[PBEsol] As₂CoNiO₆ (P4mm, tetragonal): magnetic moment per atom = 0.13 μ_B/atom
[SCAN] Ti₂MoN₃ (P-3m1, trigonal), P = 10 GPa: electronic density of states near the Fermi level (within about 0.2 eV) = 0.477 states/eV per atom
[PBE] TaNb₃As₂P₂ (Cm, monoclinic), -0.8% [100] uniaxial strain: maximum first-shell Nb–neighbour separation r_max = 2.624 Å, average transverse strain = 0.205 %
[PBE] Ca₂CoVO₆ (P4/mmm, tetragonal): magnetic moment per atom = 0.16 μ_B/atom